Computed values

[HISS] an As dangling bond (backed by one As, one Ga and one In) with added O near the interface of Al2O3 on As-terminated In0.5Ga0.5As(001), 0.9 Å into the In0.5Ga0.5As from interface 1, the upper As-terminated (001) face of In0.5Ga0.5As against Al2O3 (remark: one site in one model; the carrier is trapped on other atoms nearby; the site was built around H, so may be tight; a lower structure may be missing; the passivant also bonds to other atoms; not checked against measurements): binding energy (positive if bound) relative to a free O atom (charge 0 before and after) = 4.36 eV, binding energy (positive if bound) relative to a free O atom (Fermi level at the VBM of In0.5Ga0.5As) = 5.11 eV
[r²SCAN+rVV10] S vacancy with added O near the interface of amorphous Al2O3 on monolayer MoS2, 1.5 Å inside the MoS2 monolayer, measured from interface 1 (remark: one site in one model; a broken-symmetry spin state; not checked against measurements): binding energy (positive if bound) relative to a free O atom (Fermi level at the CBM of monolayer MoS2) = 6.70 eV
[HSE06] an As vacancy with added O near the interface of Al2O3 on Ga-terminated GaAs(001), 1.7 Å into the GaAs from interface 1, the upper cation-terminated (001) face of GaAs against Al2O3 (remark: one site in one model; the defect moves or rebonds away from this site; includes a wider rearrangement of the stack; a lower state of another sort isn't counted; not checked against measurements): binding energy (positive if bound) relative to a free O atom (charge +1 before and after) = 5.79 eV, binding energy (positive if bound) relative to a free O atom (Fermi level at the VBM of GaAs) = 5.79 eV, binding energy (positive if bound) relative to a free O atom (Fermi level at mid-gap of GaAs) = 5.79 eV
[HISS] •Al≡N3 dangling bond with an added O, near the interface of Si3N4 on polar-face Al0.25Ga0.75N, interface 1: metal-face Al0.25Ga0.75N(0001)/Si3N4, 0.7 Å into Al0.25Ga0.75N (remark: one site in one model; the site was built around H, so may be tight; a lower structure may be missing; the passivant also bonds to other atoms; the defect moves or rebonds away from this site; not checked against measurements): binding energy (positive if bound) relative to a free O atom (charge -1 before and after) = 11.20 eV, binding energy (positive if bound) relative to a free O atom (Fermi level at the VBM of Al0.25Ga0.75N) = 2.81 eV, binding energy (positive if bound) relative to a free O atom (Fermi level at mid-gap of Al0.25Ga0.75N) = 7.42 eV, binding energy (positive if bound) relative to a free O atom (Fermi level at the CBM of Al0.25Ga0.75N) = 11.11 eV